DFT-PBEsol run on Cd3ZnTeSSe2 (Cm) finished: energy of mixing from Cd3ZnS2Se2 and Cd3ZnTe2Se2 in the Cmm2 structure = 10.57 meV/atom, hole mass (harmonic mean over directions) = 0.146 m_e, shear modulus (Hill average) = 17.37 GPa, Young's modulus (Hill average) = 46.91 GPa, highest zone-centre vibration of the computed cell = 281.8 cm⁻¹